LaAl2Si2 [P-3m1] by DFT-r2SCAN -> min. optical phonon freq. at Γ (imag. as negative) 135.0 cm⁻¹
BaAg2Ga2 [I4/mmm] by SevenNet-l3i5 (machine-learned potential) (remark: doubtful: it relaxed to a cell whose proportions differ from the given one's by over 8%) -> min. optical phonon freq. at Γ (imag. as negative) 41.33 cm⁻¹
WSn2S2Se4 [P3m1] by r²SCAN+rVV10 -> min. optical phonon freq. at Γ (imag. as negative) 19.39 cm⁻¹
ordered InP0.6Sb0.4 [R3m] by DFT-PBEsol -> min. optical phonon freq. at Γ (imag. as negative) 25.79 cm⁻¹, average κ_L at 300 K 9.003 W/m-K, basal-plane (⊥ c) lattice thermal conductivity at T = 300 K 10.39 W/m-K, isotopically pure lattice thermal conductivity κ_pure at 300 K, averaged over x, y and z 9.030 W/m-K